Simulation summary

Calculations on BH3 adsorbed on bare Co(0001) (coverage 1.19 per nm², intact) with vdW-DF2 yield a shortest bond from adsorbate B to surface Co of 2.13 Å.